First-principles data

crystal, symmetry, case, method, remark, result
TiV5, Cmmm, -, r2SCAN, -, a-axis length 4.355 Å; b-axis lattice constant 12.64 Å; cell length c 3.024 Å; D_calc 6.035 g/cc; average nearest-neighbor distance ⟨dNN⟩ 2.533 Å; minimum distance between any two atoms 2.493 Å
Fe13Si2, C2/m, "(100) surface, 11.3 Å film", SevenNet-l3i5 (machine-learned potential), -, E_surf 2.0 J m⁻²
Nb2NiAs, P2_1/m, "(010) slab, 7.2 Å slab", PBEsol, -, E_surf 2.5 J m⁻²
TiWCoPt, Pmmm, -, HSEsol, -, mean density of states in a window of roughly ±0.4 eV centred on EF 0.617 states/eV per atom
MnFe4PtNi4, P4mm, "(110) slab, 7.2 Å slab", HSE06, doubtful: it includes the strain energy of another functional's geometry, E_surf 1.7 J m⁻²
La2Ir2Cu, Immm, "(100) slab, 8.6 Å slab", PBEsol, -, E_surf 1.2 J m⁻²
CoNiGe, -, "film, in (10-10) orientation,, with a thickness of about 11 Å, orientation given in the ordered crystal's own axes", PBEsol+DMFT, -, max. long-lived d moment (PM state) 0.927 μ_B; maximum instantaneous local moment of a d shell 1.592 μ_B; QP mass enhancement 2.265
SrMg2Rh2, I4/mmm, "Al-for-Mg substitution, 1 in every 10 substituted", HISS, -, mean density of states in a window of roughly ±0.4 eV centred on EF 0.271 states/eV per atom
BaIrRhP2, I-4m2, "(100) slab, 3.9 Å slab", HISS, -, calculated energy gap 0.0 eV
Ti2WC2, R3m, "Mo substituting for W, 25% Mo", HISS, -, mean density of states in a window of roughly ±0.4 eV centred on EF 0.174 states/eV per atom
Bi2O2BrI, P4mm, "freestanding sheet, 1L", HSE06+D3(BJ), -, electron effective mass m* 0.23 m_e
NbWIrO9, P3, "neutral W interstitial, pure-element reservoirs, 36-atom supercell", HSE06, doubtful: it includes the strain energy of another functional's geometry, energy of formation -9.4 eV
V3Ga2, -, "film, in (100) orientation,, ~10 Å thick, outermost Ga replaced by Al", PBEsol, -, mean density of states in a window of roughly ±0.2 eV centred on EF 0.911 states/eV per atom; degree of spin polarisation around EF -5.67 %; maximum local spin moment 0.110 μ_B
SrCu2B2O6, I4/mcm, -, PBEsol, not the ground state; doubtful: two programs disagree under PBEsol, calculated largest gap near EF 1.266 eV; calculated E_LUMO − E_HOMO 0.111 eV
Ca2Ni2Zn, Immm, -, vdW-DF2, -, mean density of states in a window of roughly ±0.4 eV centred on EF 0.527 states/eV per atom
V2Pd, P4/nmm, "(100) slab, 5.9 Å slab", PBEsol, -, E_surf 2.7 J m⁻²
Sc2MnRh3, Cmmm, "(010) slab, 6.6 Å slab", HSEsol, -, work function Φ 4.2 eV
ZrNbFeCo3, R3m, -, mBEEF, doubtful: it includes the strain energy of another functional's geometry, enthalpy of mixing ΔH_mix from the F-43m end members ZrNbCo4 and ZrNbFe4 -5.022 meV atom⁻¹
KBiS2 (potassium bismuth disulfide), P-3m1, "(10-10) slab, 14.0 Å slab", PBEsol, -, VBM depth below vacuum 5.0 eV
Pu2Pd2In, P4/mbm, -, LDA+SOC, not the ground state, net magnetic moment μ 1.9 μB per atom
SnGeSi2O8, P-4, -, PBEsol, -, a-axis length 5.077 Å; cell length c 7.697 Å
Ba2SrFe2PbO9, P-3m1, -, PBEsol, -, ΔHf -1.9 eV/atom
AuAg3In2, P3m1, "Mg-for-Ag substitution (site 4 of 6), 1 in every 24 substituted", HSE06, -, energy of substitution -0.4 eV
Mg6S4TeSe, P1, -, vdW-DF3-opt2, doubtful: it includes the strain energy of another functional's geometry, enthalpy of mixing ΔH_mix from the Cm end members Mg3S2Se and Mg3S2Te 0.314 meV atom⁻¹
HfTiMo2N4, C2/m, "neutral Hf-on-Ti antisite, 32-atom cell", r2SCAN, -, mean radial shift ⟨Δr⟩ of the defect's first neighbours (negative if inward) 0.044 Å; displacement d_max of the most displaced host atom 0.053 Å
SnInSbTe4, R3m, "freestanding sheet, 2 ML", LDA, doubtful, electron affinity (EA) 5.3 eV
MgTaGe, -, "film, in (001) orientation,, ~14 Å thick, indexed on the ordered crystal's axes, outermost Mg replaced by Al", r2SCAN, -, mean density of states in a window of roughly ±0.2 eV centred on EF 0.429 states/eV per atom
V2W2CN3, Fmm2, "neutral vanadium vacancy, 24-atom supercell", r2SCAN, -, mean radial shift ⟨Δr⟩ of the defect's first neighbours (negative if inward) 0.067 Å; displacement d_max of the most displaced host atom 0.085 Å
Sr2FeO3F, I4mm, -, r2SCAN, -, a-axis length 3.854 Å; cell length c 13.04 Å
Hf2TiNi, P4/mmm, "Zr-for-Hf substitution, 1 in every 16 substituted", r2SCAN, -, a-axis length 3.223 Å; cell length c 6.835 Å; average bond length at the dopant site (13 nearest neighbors) 2.987 Å; volume change per atom 0.741 %
Sr5MgIn4, -, "film, in (110) orientation,, ~9 Å thick, outermost In replaced by Al", HSE06, -, work function Φ 3.1 eV
Ta4CoP, P4/mcc, "C-for-P substitution, 1 in every 4 substituted", PBEsol+DMFT, -, max. long-lived d moment (PM state) 0.102 μ_B; maximum instantaneous local moment of a d shell 1.452 μ_B